CrFeSi2 (Fm-3m); LDA (remark: doubtful); formation energy per atom: -0.35 eV per atom
ZnCdAs4 (P2221), 2 + 2 superlattice; PBEsol; isotropic shear modulus μ (Hill approximation): 24.26 GPa; E_Hill: 62.58 GPa; Voigt-Reuss-Hill Poisson ratio ν_VRH: 0.290; speed of sound (longitudinal, polycrystalline): 3.754 km s⁻¹; v_t (polycrystal): 2.042 km s⁻¹; Debye temperature from elastic constants: 239.5 K
MnRh5 (Cmmm); BEEF-vdW; magnetic moment per atom: 0.32 μ_B/atom
Ni3GaTe2, two-dimensional structure, double layer, interlayer rotation 180°, Te–Te eclipsed across the interface; HISS; electronic density of states near the Fermi level (within about 0.2 eV): 0.374 states/eV per atom
TaRuGe (Pnma); PET-OMAD-S (machine-learned potential); formation energy per atom: -0.43 eV per atom
Au2Zn3Cu3 (Pmmm), superlattice, 1/1 stacking; BEEF-vdW; formation energy per atom: -0.11 eV per atom
SrCu2O2 (I4_1/amd); HSE06; cell length a: 5.499 angstrom; lattice parameter c: 9.834 angstrom; crystallographic density D_x: 5.511 g cm⁻³; nearest-neighbor distance averaged over all atoms: 1.968 angstrom; mean interatomic distance between copper and its 2 nearest neighbouring atoms: 1.846 angstrom [expt.: a = 5.48 Å (single crystal, X-ray diffraction), density = 5.54 g/cm³ (single crystal, X-ray density, X-ray diffraction)]
PtMg3 (Pm-3m); PBEsol; bulk modulus: 80 GPa